| crystal | space group | functional | density of states within about 0.4 eV of the Fermi level [states/eV per atom] |
|---|---|---|---|
| trigonal Zr$_3$SSe$_3$Te$_2$ | P3m1 | HSE06+D3(BJ) | 0.156 |